Computed values

With r²SCAN+rVV10, we obtain for the reaction CH(CH3)2* → H* + C3H6(g) (β-hydride elimination; the group's β H atom goes to a surface Ge atom that is two bonds from its site) at the two atoms of one dimer (Ge-CH(CH3)2 and Ge-H) on otherwise clean Si(001)-2×1, with its top layer of Ge (2.36 nm² cell) (remark: a state with two lone dangling bonds may have a lower, spin-polarized form) a final length of the H-Ge bond formed in the reaction of 1.54 angstrom.
With rev-vdW-DF2, we obtain for an ordered monolayer of the carboxylic acid C13H26O2 (R-COOH → RCOO* + ½ H2, R = dodecyl) on clean Au(111) single-crystal surface (2-molecule cell, 5.49 molecules/nm²) (remark: without the herringbone reconstruction) a number of gauche defects in the chains of 0 per cell, a mean count of surface attachment bonds of 2 per molecule and an average O–Au bond length (molecule–surface) of 2.23 angstrom.
Calculations on an O atom (bonded to 1 In, 2 Ga and 1 Zn; 3.07 Å from the defect) at an O vacancy holding one H (charge +1; as H on metal; the missing O was bonded to 2 In and 2 Ga; nearest metals Ga at 1.8 Å, Ga at 2.1 Å, In at 2.5 Å, In at 2.5 Å and Zn at 3.2 Å) in non-crystalline In–Ga–Zn oxide with [In]:[Ga]:[Zn] = 4:2:3 with LAK on r²SCAN geometries (remark: such values missed their lab check; a learned potential made the glass) yield an electric quadrupole coupling constant C_Q of the O-17 nucleus of -3.15 MHz.
With GGA-PBEsol, we obtain for Ga-site Zr in GaAs (net charge +1 e) (remark: from a small supercell, whose images affect the defect strongly) a Zr–As interatomic distance (4 closest As neighbours) of 2.58 angstrom and a Zr–As bond-stretching force constant (4 nearest As neighbours) of 8.1 eV/Å².
With r²SCAN, we obtain for one N atom replacing one O atom in amorphous Ga-Zn oxide (Ga:Zn atomic ratio 5:1) (Ga–O bond distances of 1.85, 1.85 and 1.89 Å at this oxygen site before the defect is introduced) (remark: a learned potential made the glass; not checked against measurements, and a related check on crystals missed; one site in one model) a reaction energy for filling the oxygen vacancy with ½N2 (charge state 0 → -1, Fermi level at the CBM, negative if favorable) of -0.79 eV and a reaction energy for filling the oxygen vacancy with ½N2 (charge state +2 → -1, Fermi level at the CBM, negative if favorable) of -0.65 eV.
Calculations on the reaction C4H12NSi* + H2 → C4H13NSi + H* at a full inhibitor layer of bis(dimethylamino)dimethylsilane (bound by SiMe2(NMe2)2 → SiC4H12N* + C2H6N*; 1.3 per nm²) on clean (110) facet of W (1.48 nm² of surface per supercell) with r²SCAN+rVV10 (remark: the saddle covers only an earlier part of the step; the saddle may be that of another motion) yield a H–Si separation at the saddle point for the bond that forms of 3.78 angstrom, a H-H distance at the transition state, for a bond that the reaction breaks of 0.75 angstrom, a smallest of the 3 scissile silicon–tungsten bond distances at the transition state of 2.56 angstrom, a longest silicon–tungsten distance in the transition state among the 3 such bonds broken in the reaction of 2.84 angstrom, a dTS(C–W) of the bond cleaved in the reaction of 2.74 angstrom and a dTS(N–W) of the bond cleaved in the reaction of 2.27 angstrom.
Calculations on a freestanding (111)-oriented ZrO2 thin film 3 cation layers thick, cut from the ferroelectric orthorhombic Pca2_1 phase (polar axis along c, bare slab, optimized in-plane lattice constants, areas and face labels from the as-cut cell and its polarization) with r²SCAN+rVV10 (remark: not checked against measurements; the film left that phase as it relaxed, and what it became depends on the search) yield a mean M–(μ_3-O) bond distance on the face with positive bound charge of 2.15 angstrom, an average Bader charge on O atoms bonded to 3 cations at the positively polarized surface of -1.33 e, a mean M–(μ_4-O) bond distance on the face with positive bound charge of 2.20 angstrom and an average Bader charge on O atoms bonded to 4 cations at the positively polarized surface of -1.35 e.
Calculations on an ordered monolayer of the alkene C13H26 (Si-H* + R-CH=CH2 → Si-CH2CH2R*, R = undecyl) on Si(111) with every atop Si site capped by one H atom (2-molecule cell, 5.21 molecules/nm²) with rev-vdW-DF2 (remark: this kind of calculation missed its lab check) yield a monolayer thickness d between the uppermost atoms of the uncoated substrate and of the molecules, neglecting H of 14.2 angstrom.
Calculations on a suspended 0.83 nm diameter [10-10]-oriented nanowire of hexagonal WC (P-6m2) (26-atom W13C13 repeat unit, axial transport at 300 K) with PBEsol on rescaled r²SCAN geometries (remark: not checked against measurements; the k-mesh may miscount a channel) yield a Sharvin conductance of 2.11 G₀, a ballistic conductance normalised to cross-sectional area of 0.307 ×10¹⁵ S/m², a ballistic G/A as a fraction of the bulk value of 1.01, a ratio of electrical conductivity to that of the bulk for a common constant relaxation time of 0.338 and a G↑/(G↑ + G↓) in the ballistic limit (↑ = majority spin) of 37 %.
Calculations on Zn in an interstitial position in orthorhombic Si2ON2 (Cmc21) with DD-RSH-CAM (remark: a lower state may be missing; this method missed its lab check on levels) yield a zero-phonon line (ZPL) for electron capture at q = +2 of 4.16 eV, a reorganisation energy λ for electron capture by a centre of charge +2 of 1.41 eV, a ⟨ħω⟩ (e⁻ capture, initial q = +2) of 65 meV, a lower limit on the Huang–Rhys factor for electron capture by a center of charge +2 of 21.5, a classical activation energy for non-radiative electron capture by a centre of charge +2 of 1.34 eV and a peak photon energy emitted if electron capture by the +2 charge state is radiative of 2.75 eV.
Calculations on (Zn, O)-codoped rock-salt Al0.75Sc0.25N with 4.17% of the cations replaced by Zn and 4.17% of the anions by O (fully relaxed Al34Sc12Zn2N46O2 supercell, one special quasi-random structure) with DFT-LDA (remark: not checked against measurements) yield an a-axis lattice constant of 4.146 angstrom.
With optB88-vdW//rev-vdW-DF2, we obtain for the reaction SiFI2* → SiFI* + I* on Si-terminated PtSi(011) (axes b < a < c) (remark: not checked against measurements) a reaction energy with each species adsorbed separately of -0.43 eV.
Calculations on Rh65B35 in the amorphous state (liquid-quenched) with GGA-PBEsol (remark: not fully relaxed; a learned potential made the glass) yield a dens. of 10.3 g/cm^3.
Calculations on interstitial Li in TiAlN2 (I41/amd) (an ordered alloy) with optB86b-vdW on r²SCAN geometries (remark: not checked against measurements) yield a dissolution energy of Li, referenced to bulk Li of 4.27 eV.
With r²SCAN-D4/SMD//B3LYP-D4, we obtain for aqueous-phase Si-N cleavage by HF + H3PO4 in Si(OH)3-NHSiH3 (SiN cluster model) (associative mechanism, 3 additional explicit waters, preformed etchant complex at 1 mol/L) (remark: this method missed its lab check; in ωB97M-V/SMD it lies below a neighboring minimum, so is no barrier from that side) a G_rel(TS2) at 25 °C (Si–N bond rupture, isolated reactants = 0) of -11.9 kJ/mol.
Calculations on one CO molecule in amorphous SiO2 of ordinary density, built by bond switching (at one cell's bottleneck, in a ring of 8 Si and 8 O atoms, centred 2.01 Å from the nearest atom of the undisturbed glass, closest contact C to O 2.48 Å) with r²SCAN+rVV10 (remark: the glass is a bond-switching model) yield a jump distance of 6.1 angstrom, a largest net host-atom displacement for the hop across the barrier of 0.1 angstrom, a single-hop migration barrier from the shallower site (coarser settings) of 1.20 eV and an activation energy for that single hop out of the deeper well (coarser computational settings) of 1.23 eV.
Calculations on the gas-phase reaction B(CH3)3 + HCl → BCl(CH3)2 + CH4 with r²SCAN-D4//ωB97X-D3(BJ) (remark: the same calculation in ωB97M-V missed its lab check on activation energies) yield a ΔH‡(298 K) relative to separated reactants on the singlet surface of 54.4 kJ/mol.
With r²SCAN+rVV10, we obtain for a surface In atom (bonded to 5 O, and to O of the adsorbate; 1.2 Å below the adsorbate-free surface's top heavy atom; one of 2 alike) beside reacted acetic acid (split into C2H3O2 (on In) and H (on O)) on bare (111) surface of cubic bixbyite In2O3 (surface coverage 0.56 nm⁻²) (remark: other products may be lower) a shortest In–O bond of 2.13 angstrom, a max. In-O bond distance of 2.25 angstrom and a length of the In-O bond to the adsorbed species of 2.21 angstrom.
Calculations on the gas-phase reaction cyclo[C(O)CH2CHCHCHCHCHCH] → cyclo[C(O)CH2CHCHCHCHCCH] + H with RPBE//PBE0-D3(BJ) (remark: not checked against measurements; a species has a lower, rearranged form) yield an enthalpy change for the reaction at 298 K of 372.8 kJ/mol.
With PBEsol ΔSCF on r²SCAN+rVV10 geometries, we obtain for a Cl atom (bonded to Si, and to Ni of the surface; one of 2 alike) of intact adsorbed SiMeCl3 on clean NiSi(010) (Pnma setting, b the shortest axis) (surface coverage 0.89 nm⁻²) (remark: its lab check passed, but had no case like this; the thin slab distorts; the surface is metastable, as it has a lower form; at best metastable, as a reacted form is lower) a BE(Cl 2p3/2) relative to the Fermi edge with single-line experimental calibration of 198.50 eV.
With rev-vdW-DF2, we obtain for gaseous GaC7ClH17N, the monomer of Ga2(tBu)2(NEtMe)2Cl2 (from the crystal with space group P-421c, 4 formula units per primitive cell, hypothetical packing copied from the Al analogue) a molecular dipole moment of 3.11 D.
Calculations on gaseous Hf(OiPr) (name: isopropoxohafnium) with binary-encounter-Bethe (BEB) theory on Hartree-Fock orbitals with an ωB97M-V threshold (remark: not checked against measurements; its ionization threshold is unsure; Hartree-Fock's electronic state may differ from DFT's) yield a total electron-impact ionization cross section at 8 eV of 1.06 Å², a total electron-impact ionization cross section at 10 eV of 2.47 Å², a total electron-impact ionization cross section at 12 eV of 3.58 Å², a total electron-impact ionization cross section at 15 eV of 5.22 Å², a total electron-impact ionization cross section at 20 eV of 8.20 Å² and a total electron-impact ionization cross section at 30 eV of 12.1 Å².
With rev-vdW-DF2//r²SCAN+rVV10, we obtain for the reaction Ga* + BBr3(g) → [1 B in Ga's place]* + GaBr3(g) at a top Ga atom (originally bonded to 3 O) on pristine β-Ga2O3(010) (periodic surface cell, 1.37 nm² in area) (remark: not checked against measurements; the surface is metastable, as it has a lower form) an energy change of the conversion reaction of -3.09 eV.
Calculations on an O atom (bonded to 2 In and 2 Zn; 3.18 Å from the defect) at an O vacancy holding one H (charge +1; as H on metal; the missing O was bonded to 1 In, 1 Ga and 2 Zn; nearest metals Zn at 1.9 Å, In at 2.0 Å, Ga at 2.9 Å, Zn at 3.5 Å and Zn at 3.6 Å) in non-crystalline In–Ga–Zn oxide with [In]:[Ga]:[Zn] = 5:1:6 with HSE06 on r²SCAN geometries (remark: such values missed their lab check; a learned potential made the glass; includes a lasting rearrangement of the glass; the sign means little, as η is near 1) yield an electric quadrupole coupling constant C_Q of the O-17 nucleus of -1.41 MHz.